At the G0W0 from r2SCAN, before the exciton level, Ruddlesden–Popper Sr$_{4}$Ti$_{3}$O$_{10}$ shows a one-shot GW bandgap before subtracting the exciton binding energy of 3.67 eV.
At the G0W0 from r2SCAN, before the exciton level, rock salt strontium monoselenide in Fm$\bar{3}$m shows a one-shot GW bandgap before subtracting the exciton binding energy of 4.04 eV.
At the G0W0 from r2SCAN, before the exciton level, Sc$_{4}$(SO$_{3}$)(SO$_{4}$)$_{5}$ in P1 shows a one-shot GW bandgap before subtracting the exciton binding energy of 7.48 eV.
According to G0W0 from r2SCAN, before the exciton, dilithium tungstate in Fd$\bar{3}$m has a one-shot GW bandgap before subtracting the exciton binding energy of 7.59 eV.